Simulation summary

formula; symmetry; case; method; remark; result
Pt at an Ta site in a-Ta40W35Si25; -; arithmetic mean over sites; PBEsol on r2SCAN geometries; "not checked against measurements; a learned potential made the glass; only 2 sites gave a value; sites were chosen for an easy hop of the host's atom"; "binding energy with an adjacent tantalum vacancy, positive when binding is favorable 0.06 eV; migration energy for exchange with a neighbouring Ta vacancy 0.58 eV; ΔQ relative to Ta self-diffusion (ΔEm − Eb, vacancy mechanism, Eb > 0 for attraction) -0.36 eV"
uncoated rutile-phase SnO2(110); -; ordered monolayer of the thiol C6H6S (R-SH → RS* + H*, R = phenyl, H* on a surface anion), 4.66 molecules/nm², 2 per cell; BEEF-vdW on rev-vdW-DF2 geometries; "not checked against measurements; sensitive to the slab's thickness"; reaction energy per molecule relative to the uncoated surface and gas-phase molecules (negative = favorable) -0.96 eV
Si0.5Ge0.5(100)-(2×1) with one H on each dimer atom, then O added at 1.6 per nm²; -; recoil ejection of SiHO from the surface, whole SiHO group kicked away from the surface along its normal, ligands shared with neighbours included, 2 Si-Ge and 1 O-Si surface bonds, Si 1.36 Å below the topmost atom, 1.22 nm² slab cell at 0 K; RPBE on r2SCAN geometries; not checked against measurements; E_removal (neutral SiHO to infinite separation, unrelaxed) 6.24 eV
fluorine-doped cubic SrTiO3 (space group Pm-3m), 2.08% O-site substitution, 1.0×10²¹ cm⁻³; -; neutral dopants on a regular lattice, r2SCAN cell of the dopant-free crystal, SOC off; LAK on r2SCAN geometries; "not checked against measurements; forms that distort the whole host were lower"; impurity scattering potential for electrons (rms matrix element times cell volume) at q = 0.80 Å⁻¹ and 0.09 eV from the conduction band edge 3 eV Å³
one oxygen atom introduced into the amorphous WN structure; -; single cell, bottleneck of the minimum-barrier percolating pathway, d(W) = 2.02, 2.10, 2.16, 2.28 Å, no zero-point correction; RPBE on rescaled r2SCAN geometries; "not checked against measurements; one hop may have a higher saddle; an unconverged hop may be higher; for H in metallic glasses such barriers are mostly above the measured ones; a learned potential made the glass"; activation energy for diffusion Qd 2.35 eV
addition channel of the gas-phase WOF4 + BCl3 reaction leading to W(BCl2O)ClF4; -; -; CCSD(T)//ωB97X-D3(BJ); "not checked against measurements; its basis overbinds saddles with such heavy atoms, so the barrier is probably too low"; ΔH‡(298 K) relative to separated reactants on the singlet surface 53.3 kJ/mol
F-43m InAs host with aluminum incorporated at 3.12% of the indium lattice positions (5.6×10²⁰ cm⁻³); -; neutral impurity centers of point symmetry -43m, periodically repeated, lattice vectors from the r2SCAN+rVV10 pristine crystal; DFT-r2SCAN; not checked against measurements; "average Al nearest-neighbor distance 2.486 Å; Al off-center displacement 0.00 Å; mean nearest-neighbour distance at the substitution site in the pristine host 2.634 Å"
gaseous Ru(vtms)(CO)3; -; name: tricarbonyl(vinyltrimethylsilane)ruthenium; binary-encounter-Bethe (BEB) theory on G0W0 levels//ωB97X-D3(BJ); not checked against measurements; "total EI cross section (8 eV) 0.0508 Å²; total EI cross section (10 eV) 0.760 Å²; total EI cross section (12 eV) 2.23 Å²; total EI cross section (15 eV) 5.20 Å²; total EI cross section (20 eV) 12.4 Å²; total EI cross section (30 eV) 23.0 Å²"
h-BN; P63/mmc; C on B's site next to Mg on B's site, at the measured lattice, charge -1, spin 1/2, about C1 symmetry, nucleus: C with 3 N at 1.33 to 1.43 Å, part of the defect and with the most spin; DD-PBE0 on HSE06 geometries; this charge is never the stable one; "isotropic ¹³C hyperfine coupling constant 87.7 MHz; anisotropic ¹³C HFC A_aniso (A∥ = A_iso + 2A_aniso) 56.7 MHz; integrated spin magnetization in the atom's Voronoi volume 0.462 electrons"
Ni(iPr-dad) adsorbed on Al-terminated Ni2Al3(10-11); -; iPr-dad: 1,4-diisopropyl-1,4-diazabutadiene; rev-vdW-DF2; -; "net atoms-in-molecules (AIM) charge of the adsorbate -3.06 e; ΔΦ (after minus before adsorption) at one adsorbate per 1.93 nm² -0.45 eV; largest harmonic frequency of the adsorbed species 3016 cm⁻¹"
Ag adatom on bare TiC(100); -; -; transition-state theory on RPBE with r2SCAN+rVV10's prefactor; the same calculation in r2SCAN+rVV10 missed its lab check on barriers; "k_hop per path along the easiest direction (T = 25 °C) 7.1e+07 s⁻¹; k_hop per path along the easiest direction (T = 100 °C) 4.1e+08 s⁻¹; k_hop per path along the easiest direction (T = 250 °C) 3.1e+09 s⁻¹; k_hop per path along the easiest direction (T = 400 °C) 9.5e+09 s⁻¹"
hydroxylated α-Al2O3(0001) (15.3 bridging OH/nm²); -; Al atom (bonded to 3 C, and to O of the surface) of intact adsorbed Al(iBu)3, adsorbate coverage of 0.73 per nm²; PBEsol ΔSCF on r2SCAN+rVV10 geometries; "its lab check passed, but had no case like this; its calibration, in a metal, may not carry over"; Al 2p3/2 binding energy (referenced to the vacuum level of the adsorbate-free surface, calibrated to one measured line) 76.60 eV
Pt2Si (diplatinum silicide); I4/mmm; freestanding 1.83-nm-thick (112)-oriented thin film, at 300 K, for charge transport in the [11-1] direction in a slab of 9 atomic planes; PBEsol on rescaled r2SCAN geometries; not checked against measurements; "ballistic-limit G/W 12.7 G₀/nm; specific ballistic conductance Gb/A 0.540 ×10¹⁵ S/m²; ballistic conductance per unit area normalised by its bulk value 0.664; conductivity relative to bulk at the same constant relaxation time 0.470"
amorphous Ga-Zn-O with Ga:Zn = 1:2; -; Zn atom (bonded to 4 O at 1.89 to 2.20 Å), quenched structure 5, no defects; r2SCAN with semicore states; "such values missed their lab check; a learned potential made the glass"; zinc-67 quadrupolar coupling C_Q 29.5 MHz
InGaZnO4; P2/m; Hf on In's site next to interstitial O, with its cations ordered, on the In site with 6 O neighbours at a mean 2.19 Å, net spin 0 μB at charge +1 and 1 μB at charge 0, in a metastable form at charge +1; DFT-r2SCAN; "a lower electronic state was found; one charge is never the lowest (negative U); from an extrapolated curve; such values missed their lab check"; "relaxation energy in charge state 0, from the equilibrium geometry of charge state +1 2.74 eV; Huang–Rhys factor S for relaxation in charge state 0 from the geometry of charge state +1 85"
clean Ta(110); -; ordered monolayer of the phosphonic acid C10H6F17O3P (R-PO(OH)2 → RPO3* + H2, R = 1H,1H,2H,2H-perfluorodecyl), 3.26 molecules/nm², 1 per cell; r2SCAN+rVV10 on rev-vdW-DF2 geometries; "this kind of calculation missed its lab check; such changes were mostly too negative"; overlayer-induced change in work function ΔW -1.07 eV
WO2Cl2(gas) + 3 SiH4(gas) → W(solid) + SiCl2(gas) + 2 SiO(gas) + 6 H2(gas); -; -; ωB97M-V with measured sublimation enthalpies; this method missed its lab check; reaction enthalpy at 298 K 2.16 eV
zircon-type ZrSiO4; -; Ir_Si; DD-RSH-CAM; -; "zero-phonon line for hole capture in charge state -1 4.62 eV; relaxation energy for hole capture in charge state -1 0.89 eV; mean energy of the phonons coupled to hole capture by a centre of charge -1 86 meV; lower-bound Huang-Rhys factor for capture of a hole by the defect with charge -1 10.3; classical hole capture barrier (q = -1) 3.91 eV; peak photon energy emitted if hole capture by the -1 charge state is radiative 3.73 eV"
P21/c monoclinic HfO2 with cation-site Sc (6.25%) and anion-site H (3.12%); -; unstressed, disorder represented by a single Hf30Sc2O62H2 quasirandom cell; DFT-r2SCAN; not checked against measurements; "smallest of the three pseudocubic lattice parameters 5.117 Å; intermediate-length cell edge in the pseudocubic setting 5.168 Å; longest pseudocubic lattice parameter 5.292 Å"
ferroelectric Pca2_1 ZrO2(001) film sandwiched between Mo(110) electrodes under short-circuit conditions; -; 8 cation planes thick, bcc Mo strained to fit the film, abrupt single-domain model, polarization counted from cubic fluorite, with 1 O removed for each outermost cation at its top interface; r2SCAN+rVV10; not checked against measurements; "difference in average electron barrier height of the two interfaces (polarization up minus down) -0.44 eV; V_top for equally stable P↑ and P↓ states (first order) -0.28 V"
4H-carborundum; -; P_C–Mg_Si center, 4H polytype, charge -1, C3v symmetry, local vibrational mode: the highest of 5, mostly of atoms other than the defect's Mg, 2-fold degenerate; RPBE at r2SCAN's lattice; may lie within the host's longitudinal optical band; wave number within the harmonic approximation 967 cm⁻¹
isolated C adatom on Ir(110); -; -; DFT-PBEsol; the same calculation in r2SCAN+rVV10 missed its lab check on barriers; lowest-barrier direction's hop activation energy 0.886 eV
CO/HfN(100) with mixed Hf/N termination; -; -; r2SCAN+rVV10//rev-vdW-DF2; the same calculation in rev-vdW-DF2 missed its lab check on binding energies; "Gibbs adsorption energy within the harmonic approximation at 200 °C and 10 Pa -0.18 eV; Gibbs adsorption energy within the harmonic approximation at 300 °C and 10 Pa 0.04 eV; Gibbs adsorption energy within the harmonic approximation at 400 °C and 10 Pa 0.26 eV"
reaction Al(Me-amd)(C2H5)* → Al(Me-amd)* + C2H5* on Al-terminated NiAl(100); -; Me-amd: N,N'-dimethylacetamidinate; r2SCAN+rVV10//rev-vdW-DF2; "the same calculation in rev-vdW-DF2 missed its lab check; the barrier may be too low, as DFT didn't follow the whole path"; activation energy from the adsorbed reactant 1.10 eV